Computed values

We ran r²SCAN+rVV10 on perovskite (SrHfO₃)_8 containing 4 substitutional Sn at Hf positions (SQS, no configurational averaging, zero stress, space group: P1̄) (remark: not checked against measurements) and found that its effective number of nearest neighbors around Hf is 6, its maximum Hf displacement from the ideal position is 0.00 Å, its average bond length d_av of Sn is 2.060 Å, its minimum Sn bond distance d_min is 2.049 Å, its effective number of nearest neighbors around Sn is 6 and its maximum Sn displacement from the ideal position is 0.00 Å.
When antipolar orthorhombic (Pbca) HfO2 with C on 3.12% of the anion sites and compensating vacancies on 3.12% of the O sites (stress-free, Hf32C2O60 cell) is calculated with r²SCAN+rVV10, the effective coordination number around Hf is 6.7, the average first-shell bond length of Hf is 2.135 Å, the effective coordination number around O is 3.4, the average first-shell bond length of O is 2.133 Å, the effective coordination number around C is 3.9 and the average first-shell bond length of C is 2.158 Å.